[r2SCAN] Pb7 Se8 Sn1 (space group P-1, No. 2), neutral Va_Pb (site 3 of 4), 32-atom supercell, elemental reference states (remark: doubtful): ΔEf = 1.52 eV
[PBEsol] La3 Sc1 Zn4 (space group P4/mmm, No. 123), neutral Zn_La (12-fold site), 32-atom supercell, elemental reference states (remark: doubtful): ΔEf = 0.24 eV
[SevenNet-l3i5 (machine-learned potential)] Ga3 In3 N8 Sc2 (space group Cm, No. 8), neutral Va_N (site 6 of 8), 32-atom supercell, elemental reference states: ΔEf = 2.18 eV
[r2SCAN] C1 Cu1 Nb2 S2 (space group P3m1, No. 156), neutral Cu_Nb (3-fold site), 24-atom supercell, elemental reference states: ΔEf = 3.52 eV